{"compound": "AgGa3As2Se2", "space_group": "P-4m2, tetragonal", "method": "GW (G₀W₀@r2SCAN)", "quasiparticle weight at the valence band maximum": 0.73, "spectral weight of the quasiparticle peak at the CBM": 0.75}
{"compound": "Ag2GeTeO6", "space_group": "R3, rhombohedral", "method": "GW (G₀W₀@r2SCAN)", "quasiparticle weight at the valence band maximum": 0.76, "spectral weight of the quasiparticle peak at the CBM": 0.82}